Q: What does r²SCAN give for Al3CuP2Se2 [P-4m2]?
A: The compression modulus is 80 GPa.

Task: estimate the HSE06 result for MoLuO4Br [P-1] (uniaxially strained by -1.6% along [001]).
Answer: theoretical VBM–CBM gap 3.00 eV